C (Fd-3m), Cu on C's site, net spin 2 μB at charge +1 and 3 μB at charge 0 | HSE06 + one-dimensional multiphonon theory (remark: the spin is unsure; from an extrapolated curve; other routes probably dominate; such values missed their lab check badly, and real capture can be far faster) | hole capture cross-section σ_p at room temperature via direct multiphonon emission, defect charge q = 0 before capture 6.2e-20 cm² | hole capture cross-section σ_p at 150 K via direct multiphonon emission, defect charge q = 0 before capture 1.6e-20 cm² | hole capture cross-section σ_p at 450 K via direct multiphonon emission, defect charge q = 0 before capture 2.9e-19 cm² | direct multiphonon rate coefficient for hole capture at room temperature into the defect with initial charge q = 0 9.2e-13 cm³/s | E_a of the hole-capture cross-section σ_p(T) around 300 K (initial charge state q = 0) 0.08 eV
wurtzite AlN, N on the Al site (N_Al), total spin moment of 2 μB in the -2 charge state and 1 μB in the -3 charge state, with a metastable structure in the -3 charge state | DFT (r2SCAN) (remark: such barriers missed their lab check, and real ones can be far lower) | classical electron capture barrier at charge -2 from the configuration coordinate diagram 0.01 eV | Marcus barrier for electron capture in charge state -2 0.00 eV
H/Si(001)-(2×1) surface, reaction SnCl2(g) + H* → SnHCl2* (insertion in a surface bond) at a surface Ge atom next to Si, simulation box cross-sectional area: 2.36 nm2 | HSE06-D3(BJ)//r²SCAN+rVV10 with a ωB97M-V cluster correction (remark: not checked against measurements) | E(TS) − E(adsorbed reactants) 1.57 eV | transition-state energy relative to the separated reactants 0.86 eV | barrier ΔE‡ to the back reaction 1.63 eV | effective activation barrier E_eff (maximum height of any state above any preceding state) 1.57 eV
the gas-phase dissociation InCl(PH3) → In(PH3) + Cl | r²SCAN-D4//ωB97X-D3(BJ) (remark: not checked against measurements) | ΔE_diss(0 K) 4.44 eV
bare NiAl(110), reaction MoO2Cl2 → MoOCl2* + O*, 0.92 nm² cell, gas at 10 Pa | transition-state theory on rev-vdW-DF2//r²SCAN+rVV10 (remark: this method missed its lab check on sticking probabilities; a structure isn't fully relaxed; other bonds change too; the product can fall back, so it assumes a further step that takes 1 s; with estimated vibrations) | log10(r_net / s⁻¹) per site at 150 °C, competing reactions neglected -6.9 | log10(r_net / s⁻¹) per site at 250 °C, competing reactions neglected -5.5 | log10(r_net / s⁻¹) per site at 350 °C, competing reactions neglected -4.5 | log10(r_net / s⁻¹) per site at 450 °C, competing reactions neglected -3.8
gaseous MoCp2(OH)2, name: bis(cyclopentadienyl)dihydroxomolybdenum | ωB97X-D3(BJ) | shortest center-to-ligand Mo-C distance 2.261 Å | largest Mo–C separation between centre and ligand 2.385 Å | shortest center-to-ligand Mo-O distance 1.992 Å | largest Mo–O separation between centre and ligand 2.032 Å | Cp(centroid)–Mo–Cp(centroid) angle 138 degrees | minimum Cp–Mo–O angle 106 degrees
SiCl2F2 adsorbed on the (10-12) facet of TaSi2 with Si as the terminating layer | rev-vdW-DF2 | longest F–Si bond in the adsorbed species 1.59 Å | r(Si–Cl) within the adsorbate 2.02 Å
diamond cubic Si (Fd-3m), Au on Si's site next to N on Si's site, charge -1, spin 1/2, about Cs symmetry, nucleus: Si with 4 Si at 2.36 Å, 5.87 Å from the atom with the most spin, mean of 2 alike | r²SCAN on HSE06 geometries | spin density integrated over the atom's Voronoi cell 0.015 electrons
bond breaking in a free CN molecule to give neutral N and C atoms, parent molecule: cyano radical | ωB97M-V//ωB97X-D3(BJ) (remark: not checked against measurements) | ΔE_diss(0 K) 7.47 eV
pristine Ru(0001), reaction MoCl5 → MoCl4* + Cl* at a full inhibitor layer of acetic acid (bound by AcOH → C2H3O2* + ½ H2; 7.6 per nm²), 1.57 nm² of surface per supercell | rev-vdW-DF2//r²SCAN+rVV10 (remark: not checked against measurements; the adsorbed precursor is ionized, so this holds only at about one per cell; the inhibitors move aside, over an unknown barrier) | E_TS − E_IS, with the adsorbed state as initial state (IS) 2.35 eV
an O vacancy with added H near the interface of amorphous Al2O3 on amorphous InGaZn4O7, 0.4 Å into the amorphous Al2O3 from interface 2 | hybrid DFT (HSE06) (remark: one site in one model; a nearby site is lower; a lower state of another sort isn't counted; includes a wider rearrangement of the stack; an unsure charge correction; a lower structure may be missing; the passivant doesn't stay bonded at the defect; binding against interstitial H probably comes from the glass's unlike sites, not an attraction; not checked against measurements) | binding energy (positive if bound) relative to interstitial H 4.5 Å into the amorphous Al2O3, Fermi level at mid-gap of amorphous InGaZn4O7 0.70 eV
the gas-phase dissociative ionization e⁻ + Zr(NH2)4 → Zr(NH2)3 + NH2⁺ + 2 e⁻ | B2GP-PLYP-D3(BJ)//ωB97X-D3(BJ) (remark: not checked against measurements) | 0 K thermochemical limit for the reaction 15.34 eV